First-principles data

* monoclinic zirconium oxide (P21/c), Os replacing Zr (Os_Zr), charge +1, spin 3/2, about C1 symmetry, nucleus: Zr with 7 O at 2.04 to 2.25 Å, 3.22 Å from the atom with the most spin: r2SCAN on HSE06 geometries (remark: not checked against measurements; the sign means little, as η is near 1) quadrupole coupling eQVzz/h of ⁹¹Zr -18.2 MHz